compound & symmetry & case & theory & remark & result \\
\hline
Au1 Co3 Sn2 & - & (10-10)-cut slab, ≈11-Å-thick layer with the outermost Sn substituted by Bi, indices in the ordered crystal's lattice basis & mBEEF & - & electronic DOS in a window of about ±0.2 eV centered on the Fermi energy 0.446 states/eV per atom; spin polarisation in the vicinity of the Fermi level -29.53 %; largest atomic spin magnetic moment 1.829 μ_B \\
Co2 Mg1 Nb1 & - & (110)-cut slab, thickness of about 9 Å, with substitution of the outermost Co by Ir & r2SCAN meta-GGA & - & electronic DOS in a window of about ±0.2 eV centered on the Fermi energy 0.534 states/eV per atom \\
La3 Ni1 Pt2 Sn3 & P-62m & (10-10) surface plane, 13.1 Å slab & r2SCAN meta-GGA & - & electronic DOS in a window of about ±0.2 eV centered on the Fermi energy 0.487 states/eV per atom \\
Mo3 Nb2 Si10 & Fmmm & (0 1 0) surface plane, 8.0 Å slab & HSE03 & - & electronic DOS in a window of about ±0.2 eV centered on the Fermi energy 0.339 states/eV per atom \\
Ba2MgAu6Si & R-3m & (11-20) surface, 13.5 Å film & SG4 & - & electronic DOS in a window of about ±0.2 eV centered on the Fermi energy 0.363 states/eV per atom \\
Co1 Ni1 Zn1 Zr1 & F-43m & (1 1 0) surface plane, 4.2 Å slab & r2SCAN+rVV10 & doubtful & electronic DOS in a window of about ±0.2 eV centered on the Fermi energy 0.641 states/eV per atom \\
Al2 Co3 Mg1 & - & (110)-cut slab, thickness of about 8 Å, with substitution of the outermost Al by Tl & DFT (PBEsol) & - & electronic DOS in a window of about ±0.2 eV centered on the Fermi energy 1.230 states/eV per atom; spin polarisation in the vicinity of the Fermi level -50.56 %; largest atomic spin magnetic moment 1.182 μ_B \\
HfCo2Al5 & I4/mmm & (100) surface, 3.9 Å film & HSE06 hybrid DFT & - & electronic DOS in a window of about ±0.2 eV centered on the Fermi energy 0.692 states/eV per atom \\
Al3 Ga1 Ge2 W3 & C2 & - & optPBE-vdW & - & electronic DOS in a window of about ±0.2 eV centered on the Fermi energy 0.313 states/eV per atom \\
Se2 Ti3 & I4/mmm & - & rVV10 & - & electronic DOS in a window of about ±0.2 eV centered on the Fermi energy 0.518 states/eV per atom; VRH shear modulus G 37.61 GPa; Hill Young's modulus E_H 92.83 GPa; elastic modulus C11 179.5 GPa; elastic modulus C12 76.24 GPa; elastic modulus C13 16.47 GPa \\
Pt2 Se3 Te1 & Pm & ultrathin sheet, layer count 3 & rev-vdW-DF2 & - & electronic DOS in a window of about ±0.2 eV centered on the Fermi energy 0.234 states/eV per atom \\
Al1 Au2 Ba1 Ga1 & I-4m2 & (1 0 0) surface plane, 6.7 Å slab & r2SCAN+D3(BJ)-ATM+SOC & - & electronic DOS in a window of about ±0.2 eV centered on the Fermi energy 0.467 states/eV per atom \\
Al2 Ni1 Y1 & Cmmm & (1 0 0) surface plane, 6.2 Å slab & DFT (PBEsol) & - & electronic DOS in a window of about ±0.2 eV centered on the Fermi energy 0.810 states/eV per atom \\
Ag3 Zr2 & I4/mmm & (1 1 0) surface plane, 4.7 Å slab & DFT-LDA & - & electronic DOS in a window of about ±0.2 eV centered on the Fermi energy 0.861 states/eV per atom \\
In2 Ni1 & Fddd & (0 1 0) surface plane, 11.7 Å slab & HSE12 & - & electronic DOS in a window of about ±0.2 eV centered on the Fermi energy 0.313 states/eV per atom \\
C1 S1 V2 & R-3m & (11-20) surface plane, 4.6 Å slab & r2SCAN meta-GGA & - & electronic DOS in a window of about ±0.2 eV centered on the Fermi energy 0.766 states/eV per atom \\
Al5 Ti1 & C2/m & (0 1 0) surface plane, 12.8 Å slab & vdW-DF-cx & - & electronic DOS in a window of about ±0.2 eV centered on the Fermi energy 0.578 states/eV per atom \\
Ti2InN & R3m & - & HISS & - & electronic DOS in a window of about ±0.2 eV centered on the Fermi energy 0.399 states/eV per atom; Fermi-surface average of v_F 4.097 10⁵ m/s \\
Cu1 Hf3 & P4/mmm & (1 1 0) surface plane, 11.0 Å slab & DFT (PBEsol) & - & electronic DOS in a window of about ±0.2 eV centered on the Fermi energy 1.214 states/eV per atom \\
Fe3 Ni2 Pt1 & Pmma & (1 0 0) surface plane, 3.6 Å slab & BEEF-vdW & - & electronic DOS in a window of about ±0.2 eV centered on the Fermi energy 0.971 states/eV per atom; spin polarisation in the vicinity of the Fermi level -57.26 %; largest atomic spin magnetic moment 2.983 μ_B \\
Ag5 Sn1 & C2/m & (1 0 0) surface plane, 9.5 Å slab & HSE06 hybrid DFT & doubtful & electronic DOS in a window of about ±0.2 eV centered on the Fermi energy 0.304 states/eV per atom \\
Cu2 La1 Mg1 & P6_3/mmc & (10-10) surface plane, 7.9 Å slab & HSE03 & doubtful & electronic DOS in a window of about ±0.2 eV centered on the Fermi energy 0.632 states/eV per atom \\
Ba5 Ga1 Zn4 & P4/mmm & (1 0 1) surface plane, 11.7 Å slab & DFT-LDA & doubtful & electronic DOS in a window of about ±0.2 eV centered on the Fermi energy 0.785 states/eV per atom \\
La2 Pt1 Sn2 & C2/m & - & rVV10 & - & electronic DOS in a window of about ±0.2 eV centered on the Fermi energy 0.635 states/eV per atom \\
Ba2 In1 P1 Pb1 & P2_1/m & (0 1 0) surface plane, 7.1 Å slab & r2SCAN+SOC & - & electronic DOS in a window of about ±0.2 eV centered on the Fermi energy 0.781 states/eV per atom \\
C1 Hf1 Ti2 & Cmmm & (1 0 0) surface plane, 6.9 Å slab & r2SCAN meta-GGA & - & electronic DOS in a window of about ±0.2 eV centered on the Fermi energy 1.019 states/eV per atom \\
N4 Ta2 Ti1 W1 & P3m1 & (11-20) surface plane, 5.8 Å slab & r2SCAN+D3(BJ)+SOC & - & electronic DOS in a window of about ±0.2 eV centered on the Fermi energy 0.604 states/eV per atom \\
Co4 Cu1 Ni1 & P3m1 & (11-20) surface plane, 6.1 Å slab & SOGGA & - & electronic DOS in a window of about ±0.2 eV centered on the Fermi energy 1.127 states/eV per atom; spin polarisation in the vicinity of the Fermi level -77.00 %; largest atomic spin magnetic moment 1.894 μ_B \\
Ba1 Ge1 Ni1 & P4/nmm & (1 0 0) surface plane, 10.3 Å slab & DFT-LDA & - & electronic DOS in a window of about ±0.2 eV centered on the Fermi energy 0.799 states/eV per atom \\
Pd6CuZn2 & Fmmm & - & vdW-DF-cx & - & electronic DOS in a window of about ±0.2 eV centered on the Fermi energy 0.487 states/eV per atom \\
TaSiP & - & (100) film, about 8 Å thick (on the ordered crystal's own axes), with W for the outermost Ta & HSE06 hybrid DFT & - & electronic DOS in a window of about ±0.2 eV centered on the Fermi energy 0.181 states/eV per atom \\
In5 Ir1 Rh4 & P4/mmm & - & TM & - & electronic DOS in a window of about ±0.2 eV centered on the Fermi energy 0.365 states/eV per atom \\